HSE06 gives Mn₂Tl₃NaBr₉ in P3̄m1 a calculated energy band gap of 0.0 eV. r²SCAN predicts that InMg₂BaSi in I4mm has a ρ × λ (worst axis) of 56.6 ×10⁻¹⁶ Ω m². r2SCAN+rVV10 predicts that Cu2GeTe2Se in Imm2 has a distance between the nearest copper and selenium atoms of 2.39 Å, a distance between the nearest copper and tellurium atoms of 2.53 Å and a distance between the nearest germanium and selenium atoms of 2.53 Å. Experimentally, CuI (F-43m) has a band gap of 3.1 eV (zincblende). HSE06 predicts that gamma-CuI has a calculated energy band gap of 2.7 eV. r2SCAN with spin–orbit coupling predicts that FrMg4Sb3 in P4/mmm has a r2SCAN band gap with spin-orbit coupling of 1.05 eV. r²SCAN gives CoMnMo in Imma a magnitude of C_Q(Mn) of 16.3 MHz, a highest nuclear quadrupole resonance frequency of manganese of 4.76 MHz, a Co-site V_zz of 2.06 ×10²¹ V/m², an EFG asymmetry (Co) of 0.18, a magnitude of C_Q(Co) of 20.9 MHz and a highest nuclear quadrupole resonance frequency of cobalt of 4.47 MHz. HSE06 predicts that IrTlF₆ in R3̄ has a calculated energy band gap of 1.6 eV. r²SCAN gives CrLa₂N₃ in C2/c a maximum sphere-projected spin moment of 1.78 μB and an energy by which the best altermagnetic configuration is favored over the best non-altermagnetic one of -82 meV per magnetic atom. r2SCAN+rVV10 gives C15H18ClNO2 in P-1 a m_h* (⊥ bc plane) of 7.0 m_e. r2SCAN+rVV10 predicts that CuYSrTe₃ in Cmcm has an average Bader volume of Sr of 20.4 Å³, an average Bader volume of Y of 15.9 Å³, an average Bader volume of Cu of 16.2 Å³ and an average Bader volume of Te of 41.2 Å³. r²SCAN gives Co₂YLa₃ in C2/m a net magnetic moment μ of 0.1 μB/atom. r²SCAN predicts that SmH2 in Fm-3m has a reflectance at a wavelength of 450 nm of 29 %, a reflectance at a wavelength of 550 nm of 24 %, a reflectance at a wavelength of 633 nm of 16 % and a reflectance at a wavelength of 650 nm of 14 %.